With r2SCAN, we obtain for an O atom (bonded to 2 In and 2 Ga; 3.41 Å from the defect) at an O vacancy (charge 0; the missing O was bonded to 3 In and 1 Zn; nearest metals In at 1.5 Å, In at 2.0 Å, In at 2.4 Å, Zn at 2.5 Å and Zn at 3.1 Å) in amorphous InGaZnO4 (remark: such values missed their lab check; a learned potential made the glass) a NQCC C_Q for ¹⁷O of 2.46 MHz and an electric-field-gradient (EFG) asymmetry η of 0.40.